We ran HSE06 on a nitrogen-for-selenium substitution in 2H-molybdenum diselenide (remark: may be too deep; not checked against measurements) and found that its (0/−) charge transition level above the VBM is 0.47 eV and its (0/−) charge transition level below the CBM is 0.94 eV.

We ran r2SCAN with HSE06 band edges on a lithium-for-silicon substitution in α-silicon nitride (P31c, #159) (Wyckoff position 6c, coordinated by 4 N at an average distance of 1.74 Å) (remark: the host's gap may be too narrow) and found that its (0/−) charge transition level above the VBM is 1.15 eV and its (0/−) charge transition level below the CBM is 4.98 eV.

We ran dielectric-dependent range-separated hybrid r2SCAN on S interstitial inside the layer of free-standing monolayer 2H-WS$_{2}$ (remark: the same atoms are lower as another defect; such values missed their lab check) and found that its (+/0) charge transition level above the VBM is 0.85 eV, its (+/0) charge transition level below the CBM is 2.08 eV, its absolute (+1/0) transition level (vacuum level = 0) is -5.58 eV, its (0/−) charge transition level above the VBM is 2.59 eV, its (0/−) charge transition level below the CBM is 0.34 eV and its absolute (0/-1) transition level (vacuum level = 0) is -3.84 eV.

We ran r2SCAN with HSE06 band edges on interstitial hydrogen in ordered Sc$_{0.125}$Al$_{0.875}$N (Cm, #8) (ordered alloy) (remark: a lower state may be missing; the host's gap may be too narrow) and found that its (+/−) charge transition level above the VBM is 3.33 eV and its (+/−) charge transition level below the CBM is 2.02 eV.

We ran dielectric-dependent range-separated hybrid r2SCAN on Zr_Mo with an adjacent S vacancy in freestanding single-layer 2H-MoS$_{2}$ (remark: such values missed their lab check) and found that its (+/0) charge transition level above the VBM is 0.22 eV, its (+/0) charge transition level below the CBM is 2.53 eV, its absolute (+1/0) transition level (vacuum level = 0) is -6.44 eV, its (0/−) charge transition level above the VBM is 1.20 eV, its (0/−) charge transition level below the CBM is 1.55 eV and its absolute (0/-1) transition level (vacuum level = 0) is -5.46 eV.

When interstitial fluorine in monoclinic zirconia (P2$_{1}$/c, #14) (net spin moment: 1 μB for charge 0, 0 μB for charge -1, metastable defect configuration for charge -1) is calculated with DD-r2SCAN, the (0/−) charge transition level above the VBM is 2.12 eV and the (0/−) charge transition level below the CBM is 3.89 eV.

When interstitial As in anatase TiO2 (I41/amd) is calculated with r2SCAN with HSE06 band edges (remark: a lower state may be missing; a charge may not be stable; an unsure finite-size correction; the host's gap is unsure), the (5+/3+) charge transition level above the VBM is 2.91 eV and the (5+/3+) charge transition level below the CBM is 0.72 eV.

When a silicon-for-oxygen substitution in α-gallium oxide (R-3c, #167) is calculated with DD-RSH-CAM (remark: a charge may not be stable; the host's gap may be too wide), the (0/2−) charge transition level above the VBM is 5.57 eV and the (0/2−) charge transition level below the CBM is 0.33 eV.

We ran DD-PBE0 on r2SCAN geometries on an isolated La atom dissolved in a-SiO$_{2}$ (OH:Si = 1:6) (energetically preferred site of each cell, arithmetic mean over cells) (remark: not checked against measurements; the glass is a bond-switching model; this method may prefer other sites) and found that its (+/0) charge transition level above the VBM is 9.04 eV.

We ran r2SCAN with HSE06 band edges on interstitial silicon in polar orthorhombic hafnium oxide (Pca2$_{1}$, #29) (remark: a lower state may be missing; an unsure finite-size correction; the host's gap may be too narrow) and found that its (4+/2+) charge transition level above the VBM is 3.76 eV and its (4+/2+) charge transition level below the CBM is 2.33 eV.

We ran DD-r2SCAN on interstitial iron in zincblende Si$_{0.5}$Ge$_{0.5}$ (chemically ordered alloy, most stable configuration at every charge state) (remark: not checked against measurements) and found that its (+/0) charge transition level above the VBM is 0.43 eV, its pressure coefficient of ε(+1/0) − E$_{V}$ is -27 meV/GPa and its pressure coefficient of the (+1/0) transition level relative to the conduction band, as depth below the CBM is 10 meV/GPa.

When O interstitial in amorphous In-Ga-O (In:Ga = 3:1) (at a site where it rests at charge 0 as a peroxide ion, with O bonded to Ga at 2.03 Å, Ga at 2.03 Å, In at 2.22 Å, and O bonded to In at 2.25 Å, In at 2.29 Å) is calculated with r2SCAN (remark: a learned potential made the glass; not checked against measurements, and a related check on crystals missed; one site in one model), the (0/2−) charge transition level above the VBM is 0.71 eV.

We ran r2SCAN+rVV10 on an adatom of Au on free-standing monolayer GaSe (remark: such values missed their lab check) and found that its (+/0) charge transition level above the VBM is 0.82 eV, its (+/0) charge transition level below the CBM is 1.77 eV, its absolute (+1/0) transition level (vacuum level = 0) is -5.26 eV, its (0/−) charge transition level above the VBM is 2.13 eV, its (0/−) charge transition level below the CBM is 0.46 eV and its absolute (0/-1) transition level (vacuum level = 0) is -3.95 eV.

We ran HSE06 on interstitial nitrogen in 2H-tungsten diselenide (remark: not converged with the cell's size; a lower state may be missing; a charge may not be stable; this method missed its lab check) and found that its (+/0) charge transition level above the VBM is 0.11 eV and its (+/0) charge transition level below the CBM is 1.40 eV.

When Ag on Mg's site in MgO (Fm-3m) (in its lowest form at each charge) is calculated with DD-r2SCAN (remark: not checked against measurements), the (0/−) charge transition level above the VBM is 3.76 eV, the pressure coefficient of ε(0/-1) − E$_{V}$ is 27 meV/GPa and the pressure coefficient of the (0/-1) transition level relative to the conduction band, as depth below the CBM is 37 meV/GPa.

We ran HSE06 on interstitial tungsten in disilicon dinitride oxide (Cmc2$_{1}$, #36) (remark: a lower state may be missing; spin-orbit coupling matters here, and is left out; less sure for a partly filled d or f shell; a charge may not be stable; the host's gap may be too narrow; this method missed its lab check) and found that its (2−/3−) charge transition level above the VBM is 5.56 eV and its (2−/3−) charge transition level below the CBM is 1.03 eV.

We ran HSE06 on a niobium-for-indium substitution in ordered In$_{0.125}$Al$_{0.875}$N (Cm, #8) (ordered alloy) (remark: less sure for a partly filled d or f shell; the host's gap may be too narrow) and found that its (2+/+) charge transition level above the VBM is 2.80 eV, its (2+/+) charge transition level below the CBM is 1.75 eV, its (+/0) charge transition level above the VBM is 3.57 eV and its (+/0) charge transition level below the CBM is 0.98 eV.

When interstitial silicon in germanium is calculated with DD-RSH-CAM (remark: an unsure finite-size correction; a charge may not be stable; a lower state may be missing; spin-orbit coupling matters here, and is left out; this method missed its lab check), the (2+/0) charge transition level above the VBM is 0.25 eV and the (2+/0) charge transition level below the CBM is 0.46 eV.

We ran HSE06 on an adatom of W on free-standing monolayer 2H-MoTe2 (remark: the defect holds the carrier little better than the perfect sheet does; the same atoms are lower as another defect; a charge is only barely stable; such values missed their lab check) and found that its (0/−) charge transition level above the VBM is 1.52 eV, its (0/−) charge transition level below the CBM is 0.05 eV and its absolute (0/-1) transition level (vacuum level = 0) is -3.70 eV.

We ran dielectric-dependent range-separated hybrid r2SCAN on a cross-layer V_Se–V_Se divacancy in free-standing monolayer 1T-ZrSe$_{2}$ (remark: a shallow level, mostly set by the cell's size; depends on the cell's size; an unsure charge correction; such values missed their lab check) and found that its (2+/+) charge transition level above the VBM is 0.96 eV, its (2+/+) charge transition level below the CBM is 0.86 eV and its absolute (+2/+1) transition level (vacuum level = 0) is -5.54 eV.

We ran r2SCAN+rVV10 on a single oxygen atom adsorbed on a suspended SnO monolayer (remark: one charge is never the lowest in HSE06 (negative U); such values missed their lab check) and found that its (2+/+) charge transition level above the VBM is 0.09 eV, its (2+/+) charge transition level below the CBM is 3.33 eV, its absolute (+2/+1) transition level (vacuum level = 0) is -5.76 eV, its (+/0) charge transition level above the VBM is 0.24 eV, its (+/0) charge transition level below the CBM is 3.17 eV and its absolute (+1/0) transition level (vacuum level = 0) is -5.61 eV.

We ran r2SCAN on the complex formed by interstitial iron and interstitial hydrogen in silicon (net spin moment: 2 μB for charge +1, 3 μB for charge 0, metastable defect configuration for charge 0) (remark: this method missed its lab check) and found that its (+/0) charge transition level above the VBM is 0.65 eV and its (+/0) charge transition level below the CBM is 0.13 eV.

When a vacancy of B beside an adatom of H in free-standing monolayer h-BN is calculated with rev-vdW-DF2 (remark: such values missed their lab check), the (0/−) charge transition level above the VBM is 1.42 eV and the absolute (0/-1) transition level (vacuum level = 0) is -4.55 eV.

We ran HSE06 on 1T-SnS$_{2}$ (monolayer, free-standing), defect: Sb adatom (remark: such values missed their lab check) and found that its (2+/+) charge transition level above the VBM is 0.65 eV, its (2+/+) charge transition level below the CBM is 1.88 eV, its absolute (+2/+1) transition level (vacuum level = 0) is -6.79 eV, its (0/−) charge transition level above the VBM is 2.55 eV, its (0/−) charge transition level below the CBM is -0.02 eV and its absolute (0/-1) transition level (vacuum level = 0) is -4.89 eV.

We ran DD-RSH-CAM on interstitial W in 3C-SiC (F-43m) (remark: a lower state may be missing; spin-orbit coupling matters here, and is left out; less sure for a partly filled d or f shell; this method missed its lab check) and found that its (+/0) charge transition level above the VBM is 1.94 eV and its (+/0) charge transition level below the CBM is 0.50 eV.

We ran r2SCAN+rVV10 with HSE06 band edges on a carbon-for-germanium substitution in ordered GeSe$_{0.75}$S$_{0.25}$ (P-1, #2) (ordered alloy, Wyckoff position 2i, coordinated by 3 Se at an average distance of 2.55 Å) (remark: a charge may not be stable) and found that its (2+/+) charge transition level above the VBM is 0.12 eV and its (2+/+) charge transition level below the CBM is 1.33 eV.

When a carbon-for-yttrium substitution in rhombohedral yttrium oxyfluoride is calculated with r2SCAN with HSE06 band edges (remark: an unsure finite-size correction; a charge may not be stable; the host's gap may be too narrow; this method missed its lab check), the (2−/3−) charge transition level above the VBM is 5.16 eV and the (2−/3−) charge transition level below the CBM is 1.48 eV.

When OH occupying one sulfur site in suspended monolayer GaS is calculated with r2SCAN+rVV10 with spin–orbit coupling (remark: such values missed their lab check), the (+/0) charge transition level above the VBM is 1.70 eV, the (+/0) charge transition level below the CBM is 1.10 eV, the absolute (+1/0) transition level (vacuum level = 0) is -4.79 eV, the (0/−) charge transition level above the VBM is 1.74 eV, the (0/−) charge transition level below the CBM is 1.06 eV and the absolute (0/-1) transition level (vacuum level = 0) is -4.75 eV.

We ran DD-RSH-CAM on a ruthenium-for-aluminum substitution in ordered Ga$_{0.125}$Al$_{0.875}$N (Cm, #8) (ordered alloy, Wyckoff position 4b, coordinated by 4 N at an average distance of 1.89 Å) (remark: less sure for a partly filled d or f shell) and found that its (0/−) charge transition level above the VBM is 3.61 eV, its (0/−) charge transition level below the CBM is 2.38 eV, its (−/2−) charge transition level above the VBM is 4.99 eV and its (−/2−) charge transition level below the CBM is 0.99 eV.

We ran r2SCAN+rVV10 with spin–orbit coupling on H-for-P substitution in suspended monolayer black phosphorus (remark: such values missed their lab check) and found that its (0/−) charge transition level above the VBM is 1.43 eV, its (0/−) charge transition level below the CBM is -0.40 eV and its absolute (0/-1) transition level (vacuum level = 0) is -3.77 eV.

We ran HISS on the complex formed by a fluorine-for-nitrogen substitution and a gallium vacancy in gallium nitride (spin magnetic moments of 2 and 1 μB in charge states +1 and 0, respectively) (remark: the spin is unsure; this method missed its lab check) and found that its (+/0) charge transition level above the VBM is 1.55 eV and its (+/0) charge transition level below the CBM is 2.51 eV.

When Cu substituting for In in free-standing monolayer InSe is calculated with HSE06 (remark: such values missed their lab check), the (0/−) charge transition level above the VBM is 1.73 eV, the (0/−) charge transition level below the CBM is 0.54 eV, the absolute (0/-1) transition level (vacuum level = 0) is -4.70 eV, the (−/2−) charge transition level above the VBM is 2.40 eV, the (−/2−) charge transition level below the CBM is -0.13 eV and the absolute (-1/-2) transition level (vacuum level = 0) is -4.04 eV.